1. MgTi2O4 (Fd-3m), +2% biaxial strain in the (110) plane: PBEsol+DMFT largest persistent d-electron local moment in the paramagnet 0.618 μ_B, highest instantaneous on-site magnetic moment of the d electrons 1.404 μ_B, m*/m_band 1.888